## intermetallic ScHfAl$_4$ (space group #216), neutral vacancy on the Hf sublattice (V$_\text{Hf}$), 48-atom cell
PBEsol results
density of states within about 0.4 eV of the Fermi level: 0.452 states/eV per atom

## (0001)-oriented intermetallic Rh$_7$Pt$_2$ surface (space group #162), 19.8 Å film
r2SCAN results
mean distance to the nearest neighbour: 2.679 Å
distance between the film's outermost nuclei: 17.65 Å
shortest distance between two atoms: 2.662 Å

## (0 0 1)-oriented intermetallic AgAuCuSn surface (space group #11), 10.4 Å film
HSE06 results
computed band gap: 0.00 eV

## Pb$_3$TeSeBr$_2$ (space group #2)
PBEsol results
energy of mixing from Pb3Te2Br2 and Pb3Se2Br2 in the C2/m structure: 8.181 meV/atom

## hafnium indium phosphide Hf$_3$InP (space group #63)
r2SCAN+SOC results
density of states within about 0.4 eV of the Fermi level: 0.605 states/eV per atom

## Cr8Rh (space group I4/mmm)
PBEsol results
elastic constant C33: 490.4 GPa
elastic constant C44: 99.78 GPa
Poisson's ratio (Hill average): 0.324
longitudinal speed of sound in a polycrystal: 7.129 km/s
transverse speed of sound in a polycrystal: 3.635 km/s
elastic Debye temperature: 537.0 K

## (1 0 0)-oriented intermetallic NbW surface (space group #129), 11.3 Å film
HSE06 results
remark: doubtful: it includes the strain energy of another functional's geometry
surface energy: 2.98 J/m2

## (1 1 0)-oriented intermetallic CoCuAl$_2$ surface (space group #225), 4.1 Å film
MVS results
computed band gap: 0.00 eV